Crystal & Space group & Case & Method & Remark & Result \\
\hline
4H-SiC & P6$_3$mc & O$_{\mathrm{i}}$ center, 4H polytype, charge -2, no free-carrier scattering, 1e20 defects/cm³, averaged over directions & PBEsol (partly with r2SCAN force constants) + T-matrix and Boltzmann transport & the same calculation in r2SCAN missed its lab check on dopants that give free carriers; the defect's scattering is probably a little low & 300 K lattice thermal conductivity with phonon MFPs boundary-limited to 20 nm 25.6 W/mK; 300 K lattice thermal conductivity with phonon MFPs boundary-limited to 100 nm 59.1 W/mK; 300 K lattice thermal conductivity with phonon MFPs boundary-limited to 1000 nm 128 W/mK \\
polar orthorhombic Hf$_{0.5}$Zr$_{0.5}$O$_2$ (space group 29) with cation-site Mg at 6.25% and compensating O vacancies on 3.12% of the O sublattice & - & (111) film at +2% biaxial strain, one quasi-random Hf15Zr15Mg2O62 cell & r2SCAN+rVV10 & - & mean net Bader charge of Mg 1.77 e; mean net Bader charge of Hf 2.73 e; mean net Bader charge of Zr 2.69 e; mean net Bader charge of O -1.37 e \\
F_O in low-density a-InGaZnO$_4$ (4.75 g/cm³) & - & - & hybrid DFT (HSE06) & a learned potential made the glass; not checked against measurements; some of its traps are shallow in r2SCAN, and may ionise in a larger cell & std. dev. of the charge-state transition level ε(+1/-1) over sites 0.26 eV \\
Rh & Fm-3m & S migration by the interstitial mechanism & PBEsol + harmonic transition-state theory on rescaled r2SCAN geometries and vibrations & not checked against measurements; the small cell strains the saddle, raising its energy; most of the impurity would be trapped at vacancies, so a measured diffusivity would be lower & log₁₀ D (D in m²/s) at 100 °C -33.0; log₁₀ D (D in m²/s) at 400 °C -21.1; log₁₀ D (D in m²/s) at 800 °C -15.5; effective activation energy of diffusivity, −k$_B$ d(ln D)/d(1/T), at 400 °C 1.99 eV; common logarithm of the diffusion frequency factor D₀ in m²/s at 400 °C -6.2 \\
non-crystalline In–Ga–Zn oxide with [In]:[Ga]:[Zn] = 3:1:1 & - & Zn atom (bonded to 5 O at 1.94 to 2.21 Å), defect-free, quenched sample 2 & LAK on r2SCAN geometries & such values missed their lab check; a learned potential made the glass & ⁶⁷Zn quadrupolar coupling constant C_Q -14.1 MHz \\
H transfer from adsorbed N$_2$H$_4$ to adsorbed acac, giving Hacac* + NH$_2$NH*, on Mo(111) & - & Hacac: acetylacetone (enol), acac: acetylacetonate & RPBE//rev-vdW-DF2 & - & barrier height from the separately adsorbed reactants 0.71 eV \\
Pt cluster with 3 atoms on Cu(111) & - & lowest form found, unreacted with the surface & DFT-PBEsol & the same calculation in r2SCAN+rVV10 missed its lab check; the program warned about an electronic state & per-atom atomization energy of the supported cluster, to free atoms and the bare surface 5.41 eV \\
gas-phase reaction InMe2(NHiPr) → InMe2(NH2) + propene & - & - & transition-state theory on ωB97M-V//PBE0-D3(BJ) & not checked against measurements & log10 of the high-pressure-limit rate constant in s⁻¹ at 200 °C -16.8; log10 of the high-pressure-limit rate constant in s⁻¹ at 300 °C -11.5; log10 of the high-pressure-limit rate constant in s⁻¹ at 400 °C -7.7 \\
adsorbate-free rutile-type SnO$_2$(110) & - & ligand transfer O* + CCl4 → O-CCl3* + Cl*, which hands Cl to a top Sn atom (originally bonded to 5 O), 1.29 nm² cell & rev-vdW-DF2//r2SCAN+rVV10 & not checked against measurements; sensitive to the slab's thickness & adsorption energy before reaction (negative if bound) -0.72 eV; energy change of reaction from isolated reactants to product, best site found -2.15 eV \\
Sr3Ge2N2 & P21/m & r2SCAN structure, axes b < a < c & LAK & - & mean Fermi velocity v$_F$ 5.52 ×10⁵ m/s \\
isolated Co⁰–Y⁰ atom pair & - & lowest electronic state found, head-on collision, by centre-of-mass energy & scalar-relativistic r2SCAN & not checked against measurements; r2SCAN's free Co atom has a configuration that isn't the lowest in CCSD(T) & minimum internuclear distance at a collision energy of 1 eV 1.564 Å; minimum internuclear distance at a collision energy of 3 eV 1.505 Å; minimum internuclear distance at a collision energy of 10 eV 1.380 Å; minimum internuclear distance at a collision energy of 30 eV 1.214 Å; minimum internuclear distance at a collision energy of 100 eV 0.995 Å \\
bare W(110) & - & H2O adsorbed on a full inhibitor layer of butanethiol (bound by BuSH → C4H9* + S* + ½ H2; 2.7 per nm²), 1.48 nm² cell & r2SCAN+rVV10 & includes a rearrangement of the surface & change in the cell's dipole moment on adsorption (positive if its positive end points outward) -0.06 e Å; change in work function upon adsorption 0.05 eV; ΔZPE for adsorption 0.13 eV; harmonic ΔS of adsorption at 250 °C and 1 bar -140 J/(mol K) \\